Calculated properties

## Ni2BaGe (P6_3/mmc, #194)
r²SCAN results
phonon-limited resistivity at 300 K along the best direction: 14.03 μΩ cm

## GaLa3N (Cmcm, #63)
r²SCAN results
formation energy: -0.90 eV per atom